First-principles data

chlorine substituting for oxygen in amorphous gallium zinc oxide with Ga:Zn = 5:1, at an O site with original Ga–O bond lengths of 1.87, 1.93 and 1.95 Å
functional: hybrid DFT (HSE06)
remark: a learned potential made the glass; not checked against measurements; one site in one model; includes a lasting rearrangement of the glass
Fermi level, counted upwards from the conduction band minimum, at which the ion takes two electrons and parts into a neutral O vacancy and a distant ion (charge +1): -0.37 eV

O-site F dopant in amorphous InGaZnO (In/Ga/Zn = 2/1/2), oxygen site, original nearest neighbors: Ga 1.90 Å, In 2.04 Å, In 2.11 Å
functional: HSE06 (relaxed in HSE06)
remark: a learned potential made the glass; not checked against measurements; one site in one model
Fermi level, counted upwards from the conduction band minimum, at which the ion takes two electrons and parts into a neutral O vacancy and a distant ion (charge +1): 0.51 eV

F on O's site in amorphous In-Ga-Zn oxide (In:Ga:Zn = 3:2:1), at an O site originally bonded to Ga at 1.88 Å, Ga at 1.89 Å, In at 2.25 Å, In at 2.29 Å
functional: DD-PBE0
remark: a learned potential made the glass; not checked against measurements; one site in one model
Fermi level, counted upwards from the conduction band minimum, at which the ion takes two electrons and parts into a neutral O vacancy and a distant ion (charge +1): 0.31 eV

F on O's site in amorphous In2O3, at an O site originally bonded to In at 2.05 Å, In at 2.11 Å, In at 2.20 Å, In at 2.23 Å
functional: DD-PBE0
remark: a learned potential made the glass; not checked against measurements; one site in one model
Fermi level, counted upwards from the conduction band minimum, at which the ion takes two electrons and parts into a neutral O vacancy and a distant ion (charge +1): 0.86 eV